First-principles data

Q: What does r2SCAN meta-GGA give for CoGa10NiSc2 [P4/mmm, #123]?
A: The shear modulus is 57.9 GPa, the Young's modulus is 146 GPa, the Poisson ratio is 0.26, the density is 6.78 g/cm³, the hydrostatic bulk modulus is 102 GPa and the universal anisotropy index is 0.24.

Q: What does r2SCAN meta-GGA give for AuGe2Sr2 [C2/m, #12]?
A: The shear modulus is 29.2 GPa, the Young's modulus is 72.6 GPa, the Poisson ratio is 0.24, the density is 6.46 g/cm³, the hydrostatic bulk modulus is 44.2 GPa and the universal anisotropy index is 0.72.

Q: What does r2SCAN+rVV10 give for AuGaTe3 [P-1]?
A: The shear modulus is 11.6 GPa, the Young's modulus is 29.9 GPa, the Poisson ratio is 0.29, the density is 7.19 g/cm³, the hydrostatic bulk modulus is 18.2 GPa and the universal anisotropy index is 8.0.

Task: estimate the r2SCAN meta-GGA result for Ba2IrO6Sc [Fm-3m, #225].
Answer: shear modulus 92.7 GPa, Young's modulus 234 GPa, Poisson ratio 0.26, density 7.47 g/cm³, hydrostatic bulk modulus 164 GPa and universal anisotropy index 0.02

Task: estimate the r2SCAN meta-GGA result for AgSTl [Pnma, #62].
Answer: shear modulus 10.7 GPa, Young's modulus 29.1 GPa, Poisson ratio 0.36, density 7.84 g/cm³, hydrostatic bulk modulus 29.4 GPa and universal anisotropy index 1.6

Q: What does r2SCAN+U give for CeLa3O6 [R-3, #148]?
A: The shear modulus is 42.4 GPa, the Young's modulus is 114 GPa, the Poisson ratio is 0.34, the density is 5.93 g/cm³, the hydrostatic bulk modulus is 119 GPa and the universal anisotropy index is 0.28.

Task: estimate the r2SCAN meta-GGA result for Au4Cu3Mn2 [C2/m, #12].
Answer: shear modulus 41.7 GPa, Young's modulus 114 GPa, Poisson ratio 0.36, density 13.4 g/cm³, hydrostatic bulk modulus 141 GPa and universal anisotropy index 1.3

Task: estimate the r2SCAN meta-GGA result for CuRuF6 [P-1].
Answer: shear modulus 24.6 GPa, Young's modulus 59.2 GPa, Poisson ratio 0.20, density 4.67 g/cm³, hydrostatic bulk modulus 28.7 GPa and universal anisotropy index 2.9